Calculated properties

| Crystal | Space group | Method | Result |
|---|---|---|---|
| IrTeI | P3m1 | r²SCAN+D3(BJ) | density 8.897 g/cm³; mean distance to the nearest neighbour 2.671 Å; lattice constant a 3.931 Å; lattice constant c 6.231 Å; mean distance from the I site to its 3 nearest neighbours 2.744 Å |
| InAg2PdCo | P3m1 | r2SCAN | density 9.036 g/cm³; mean distance to the nearest neighbour 2.670 Å; lattice constant a 4.286 Å; lattice constant c 5.728 Å; mean distance from the Ag site to its 11 nearest neighbours 2.891 Å |